DFT results

β-Ga1.25Al0.75O3/β-Ga0.75Al1.25O3 heterojunction, pseudomorphic on β-Ga1.25Al0.75O3(010) by a dielectric-dependent hybrid + SOC (remark: this method failed a lab check: barrier for holes) => VBO (β-Ga1.25Al0.75O3 relative to β-Ga0.75Al1.25O3) 0.078 eV